Simulation summary

1. SrPb$_3$O$_4$ in No. 107: PBEsol (remark: doubtful: it relaxed to a cell whose proportions differ from the given one's by over 8%) calculated smallest direct gap 2.003 eV
2. AlB2-type tantalum diboride, -1% uniaxial strain along [11-20]: PET-MAD-S 1.6 (machine-learned potential) (remark: without LO-TO splitting) highest zone-center phonon 856 cm⁻¹
3. ordered Hg$_{0.25}$Zn$_{0.5}$Cd$_{0.25}$Te in No. 6: GLLB-SC electron effective mass 0.06 electron masses
4. wurtzite gallium monoarsenide, -1% biaxial strain in the (11-20) plane: PBEsol lowest optical phonon at the zone centre (negative if imaginary) 53.26 cm⁻¹, lattice thermal conductivity across the c axis at 300 K 33.08 W/(m K); vs experimental value: unstrained GaAs (F-43m): thermal conductivity = 46 W/(m K) (typical value)